MoS3 (space group Imma) was studied in GFN1-xTB (tight binding), where its volume equals 19 Å³ per atom.
SrHfPdAs2 (strontium hafnium palladium arsenide) (space group I-4m2) was studied in PET-OMat-S (machine-learned potential) (remark: without LO-TO splitting), where its highest zone-center phonon equals 206 cm⁻¹.